Calculated properties

| compound | space group | system | theory | result | experimental value |
|---|---|---|---|---|---|
| K2TaNbO6 | P4/mmm | - | HSE06 | theoretical band gap 3.09 eV | KTa0.5Nb0.5O3 (alloy): band gap = 3.6 eV |
| CdZn2STe2 | Cm, #8 | neutral tellurium vacancy (V_{Te}) (next to 1 Cd and 3 Zn), 36-atom cell, from the pure elements | PET-OMat-S (machine-learned potential) | formation energy 2.60 eV | - |
| ferroelectric LiTaO3 | R3c, #161 | - | PBE | theoretical smallest direct gap 3.895 eV | smallest direct gap = 4.9 eV (298 K) |
| Li3AgCl3Br | I4mm, #107 | (100) face, 7.8 Å film | PBEsol | electron affinity 3.07 eV | - |
| ZrB2 | - | (11-20) thin film, about 8 Å thick | WC | work function 3.77 eV | - |
| S | P3_121, #152 | substitutional antimony atom (Sb_{S}), 1 in 27 | PBE | mean distance from the doped site to its 2 nearest neighbours 2.467 Å; change in volume per atom 4.558 % | - |
| RbKSn2O3 | R-3m, #166 | - | MACE-MPA-0 (machine-learned potential) | elastic constant C44 6.38 GPa; highest zone-centre vibration of the computed cell 579.8 cm⁻¹; Poisson's ratio (Hill average) 0.229; longitudinal speed of sound in a polycrystal 3.224 km/s; transverse speed of sound in a polycrystal 1.912 km/s; elastic Debye temperature 219.1 K | - |
| Zn2GeO4 | I-42d, #122 | (110) face, 10.1 Å film | PBE | electron affinity 6.02 eV | - |